RuCp2 adsorbed on amorphous Si2N2O with 1.7 NH2, 3.4 OH and 3.4 NH per nm², molecular adsorbate, areal density 0.85 nm⁻²
functional: rev-vdW-DF2//r2SCAN+rVV10
remark: not checked against measurements; one small patch, and a learned potential made the glass; the surface is metastable, as it has a lower form
ΔE_ads (negative means binding): -0.66 eV

Cr(CO)6 on the bare RuAl(110) surface, molecular adsorbate, areal density 1.00 nm⁻²
functional: r2SCAN+rVV10
remark: this method missed its lab check; at best metastable, as a reacted form is lower in r2SCAN+rVV10
ΔE_ads (negative means binding): -3.56 eV

β-Si3N4(0001) with 6.0 F and 6.0 NH per nm² and adsorbed Mo(CO)6, molecular adsorbate, areal density 0.67 nm⁻²
functional: r2SCAN+rVV10
remark: not checked against measurements
ΔE_ads (negative means binding): -0.54 eV

HCOOH adsorbed on Cl-terminated Si(100)-(2×1) with one Cl per dimer atom, molecular adsorbate, areal density 0.85 nm⁻²
functional: RPBE-D3//r2SCAN+rVV10
remark: not checked against measurements; at best metastable, as a reacted form is lower in r2SCAN+rVV10
ΔE_ads (negative means binding): -0.18 eV

H2(ads) on SiCl-precovered Mo(321) with a SiCl areal density of 5.4 × 10^14 cm⁻², simulation cell of 1.11 nm² in the surface plane
functional: optB88-vdW//rev-vdW-DF2
remark: the same calculation in rev-vdW-DF2 missed its lab check on clean surfaces; an adsorbed state may be short-lived; it may split as it lands; the layer is metastable
binding energy to the surface (negative if bound): -0.35 eV
ΔΔE_ads vs. clean surface (positive = weaker binding): 0.06 eV

NbCl5 adsorbed on α-cristobalite SiO2(101) with 4.9 single silanols per nm², coverage 0.61 per nm², intact
functional: rev-vdW-DF2//r2SCAN+rVV10
remark: the same calculation in r2SCAN+rVV10 missed its lab check
ΔE_ads (negative means binding): -0.88 eV

SiMe2(NMe2)2 adsorbed on bare NiAl(110), molecular adsorbate, areal density 1.08 nm⁻²
functional: r2SCAN+rVV10
remark: this method missed its lab check
ΔE_ads (negative means binding): -1.13 eV

HN(CH3)2/Mo5Si3(110) (Si-terminated)
functional: optB88-vdW//rev-vdW-DF2
remark: the same calculation in rev-vdW-DF2 missed its lab check
binding energy to the surface (negative if bound): -1.14 eV
reaction energy to form it from the gases CH4, NH3 and H2: 0.74 eV

Pt(MeCp)Me3 adsorbed on bare bixbyite Y2O3(111), molecular adsorbate, areal density 0.52 nm⁻²
functional: ωB97M-V//r2SCAN+rVV10
remark: not checked against measurements; partly dissociated, with a bond stretched by over 18%
ΔE_ads (negative means binding): -1.47 eV

HCl on clean anatase TiO2(101), molecular adsorbate, areal density 0.86 nm⁻²
functional: RPA@PBEsol//r2SCAN+rVV10
remark: not checked against measurements
ΔE_ads (negative means binding): -0.40 eV

HNMe2 adsorbed on bare monoclinic HfO2(001), molecular adsorbate, areal density 0.95 nm⁻²
functional: RPBE-D3//r2SCAN+rVV10
remark: the surface is metastable, as it has a lower form
ΔE_ads (negative means binding): -1.41 eV

atomic I adsorbed on Si-terminated ZrSi2(021) (axes c < a < b)
functional: RPBE//rev-vdW-DF2
remark: the same calculation in rev-vdW-DF2 missed its lab check
binding energy to the surface (negative if bound): -2.42 eV
formation energy relative to HI(g) and H2(g): -1.39 eV